DFT results

YMgIn [P$\bar{6}$2m]
functional: DFT-r2SCAN
Y 4d projected DOS at the Fermi level (states/eV per Y atom): 0.26
In 5s projected DOS at the Fermi level (states/eV per In atom): 0.001
In 5p projected DOS at the Fermi level (states/eV per In atom): 0.081